Simulation summary

Q: What does r²SCAN give for a neutral Sn vacancy in Sr3PdSn3Bi2 (P31m) (27-atom cell)?
A: The mean outward relaxation of the nearest neighbours around the defect is 0.093 Å and the largest displacement of a host atom is 0.355 Å.

Q: What does PET-OMat-S+D3(BJ) (machine-learned potential) give for neutral Zn_i in HgZn4S5 (I-4, No. 82) (vs. pure elements, 40 atoms/cell)?
A: The defect formation enthalpy ΔH_f is 2.3 eV.

Q: What does r²SCAN give for BaCuSi (11-20) (P-6m2, No. 187) (film thickness 10.3 Å)?
A: The vacuum work function is 2.8 eV.

Task: estimate the PBEsol result for Y3Co2 (10-10) (P-3m1, No. 164) (film thickness 11.9 Å).
Answer: vacuum work function 3.3 eV